TaNbTiSi6 in No. 3 was studied in r2SCAN meta-GGA, where its mean distance from the Ti site to its 10 nearest neighbours equals 2.680 Å.

Within r2SCAN meta-GGA, HfTaTiSi6 in P2 is found to have a mean distance from the Ti site to its 10 nearest neighbours of 2.704 Å.